We ran ωB97M-V/SMD//B3LYP-D4 with 12 explicit outer waters and a learned potential's vibrations on the aqueous conversion of [Cu(C4H4O5)(H2O)2]⁻ (T-shaped, singlet, ligand bound by 1 carboxyl O, protonated at alcohol O) to [Cu(C4H4O5)(H2O)]⁻ (T-shaped, singlet, ligand bound by 1 alcohol OH and 1 carboxyl O, protonated at coordinated alcohol O) (balanced by liquid water; ligand, in any protonation state: L-malate) (remark: not checked against measurements; unsure by about 10 kJ/mol) and found that its standard free energy change ΔG° at 25 °C is 10.0 kJ/mol.

When the aqueous conversion of [Ru(NH3)3(H2O)4]⁴⁺ (capped trigonal prismatic, singlet) to [Ru(NH3)3(H2O)3]⁴⁺ (octahedral, triplet) (balanced with H2O(l)) is calculated with ωB97M-V/SMD//B3LYP-D4 with 12 explicit outer waters and a learned potential's vibrations (remark: not checked against measurements; unsure by about 10 kJ/mol), the standard free energy change ΔG° at 25 °C is 1.0 kJ/mol.

When the aqueous conversion of [Ce(C5H7O2)(OH)(H2O)6]²⁺ (tricapped trigonal prismatic, singlet, ligand bound by 2 carbonyl O) to [Ce(C5H7O2)(OH)(H2O)4]²⁺ (capped trigonal prismatic, singlet, ligand bound by 2 carbonyl O) (balanced by liquid water; ligand, in any protonation state: acetylacetonate) is calculated with LC-ωPBE-D3(BJ)/SMD//B3LYP-D4 with no outer waters (remark: not checked against measurements), the standard free energy change ΔG° at 25 °C is -18.3 kJ/mol.

We ran LC-ωPBE-D3(BJ)/SMD//B3LYP-D4 with no outer waters on the aqueous conversion of [MoO(HPO4)(H2O)4] (distorted octahedral, singlet, ligand bound by 1 phosphoryl O, protonated at phosphoryl O) to [Mo(HPO4)(OH)2(H2O)3] (octahedral, triplet, ligand bound by 1 phosphoryl O, protonated at phosphoryl O) (balanced by liquid water; ligand, in any protonation state: phosphate) (remark: not checked against measurements) and found that its standard free energy change ΔG° at 25 °C is -20.0 kJ/mol.

When the aqueous conversion of [Bi(NH3)3(H2O)5]³⁺ (distorted dodecahedral, singlet) to [Bi(NH3)3(H2O)2]³⁺ (square pyramidal, singlet) (balanced with H2O(l)) is calculated with LC-ωPBE-D3(BJ)/SMD//B3LYP-D4 with no outer waters (remark: not checked against measurements), the standard free energy change ΔG° at 25 °C is -13.3 kJ/mol.

When the aqueous conversion of [Cr(C6H5O2)(H2O)4]²⁺ (octahedral, quartet, ligand bound by 1 phenolic O and 1 phenolic OH, protonated at coordinated phenolic O) to [Cr(C6H5O2)(H2O)5]²⁺ (octahedral, quartet, ligand bound by 1 phenolic O, protonated at phenolic O) (balanced by liquid water; ligand, in any protonation state: catecholate) is calculated with LC-ωPBE-D3(BJ)/SMD//B3LYP-D4 with no outer waters (remark: not checked against measurements), the standard free energy change ΔG° at 25 °C is 3.5 kJ/mol.

When the aqueous conversion of [Pd(C2H3O2)2(H2O)2] (square planar, singlet, ligand bound by 2 carboxyl O) to [Pd(C2H3O2)2(H2O)] (square planar, singlet, ligand bound by 3 carboxyl O) (balanced by liquid water; ligand, in any protonation state: acetate) is calculated with LC-ωPBE-D3(BJ)/SMD//B3LYP-D4 with no outer waters (remark: not checked against measurements), the standard free energy change ΔG° at 25 °C is 14.8 kJ/mol.

When the aqueous conversion of [Zn(C3H4N2)3(H2O)3]²⁺ (octahedral, singlet, ligand bound by 3 ring N, protonated at ring N ×3) to [Zn(C3H4N2)3(H2O)2]²⁺ (trigonal bipyramidal, singlet, ligand bound by 3 ring N, protonated at ring N ×3) (balanced by liquid water; ligand, in any protonation state: imidazole) is calculated with LC-ωPBE-D3(BJ)/SMD//B3LYP-D4 with no outer waters (remark: not checked against measurements), the standard free energy change ΔG° at 25 °C is -22.3 kJ/mol.